1. monoclinic Zr₂Se₃ in C2/m, (131) face: DFT-r2SCAN surface energy 0.55 J/m2
2. SnV6O12 in R-3: DFT-r2SCAN density 5.39 g/cm³, energy above competing phases 69 meV/atom, cohesive energy 5.92 eV/atom, states at Fermi level 0.34 per eV per atom
3. tetragonal LiPt₆Zn₂ in P4₂/mnm: DFT-r2SCAN calculated band gap 0.00 eV
4. hexagonal Ta₃SeI₇ in P6₃mc: r²SCAN+rVV10 bulk modulus 32 GPa
5. Sr4GaSb in Pnma, (013) surface: r²SCAN+rVV10 surface energy 0.66 J/m2
6. Zr2TcIn in P4/mmm: DFT-r2SCAN elongation of the equilibrium shape 1, flatness of the equilibrium shape 1.26, share of the equilibrium shape on its main form of face 23 %, mean surface energy of the equilibrium shape 1.71 J/m², formation energy of a 5 nm particle -0.193 eV per atom, sphericity of the equilibrium shape 0.95
7. orthorhombic ZnGeAsP in I2₁2₁2₁: DFT-r2SCAN shear modulus 49 GPa, Young's modulus 122 GPa
8. orthorhombic YAlN₂ in Pna2₁: DFT-HSE06 calculated band gap 3.53 eV
9. hexagonal ZrN in P6₃/mmc: DFT-PBEsol magnetic moment 0.00 μB/atom
10. monoclinic RbCuPtSe₅ in P2₁/m: r²SCAN+rVV10 formation energy -0.48 eV/atom
11. orthorhombic Zn₂TaN₃ in Cmc2₁, start: r²SCAN: G0W0@r²SCAN least direct gap by G0W0 from r2SCAN 3.72 eV, excess of the least direct gap over the band gap by G0W0 from r2SCAN 0.08 eV
12. monoclinic SnF₂, H at an interstitial site (Hᵢ): the study of a defect (r²SCAN+rVV10, against HSE06's band edges) defect's formation energy in mid-gap, under the growth that favours it 1.52 eV